First-principles data

Formula; Symmetry; Theory; Result
CrF6; R-3; r2SCAN + spin-orbit coupling; "valence spin splitting 0.00 meV; valence spin splitting coefficient α 0.00 eV Å; conduction spin splitting 0.00 meV; conduction spin splitting coefficient α 0.00 eV Å"
NaTlSiF6; P312; r2SCAN + spin-orbit coupling; "valence spin splitting 4 meV; conduction spin splitting 5 meV; conduction spin splitting coefficient α 0.11 eV Å"
InSbO4; P2_1/c; r2SCAN + spin-orbit coupling; "valence spin splitting 0.00 meV; valence spin splitting coefficient α 0.00 eV Å; conduction spin splitting 0.00 meV; conduction spin splitting coefficient α 0.00 eV Å"
Ca2NiH4; C2/c; r2SCAN + spin-orbit coupling; "valence spin splitting 0.00 meV; valence spin splitting coefficient α 0.00 eV Å; conduction spin splitting 0.00 meV; conduction spin splitting coefficient α 0.00 eV Å"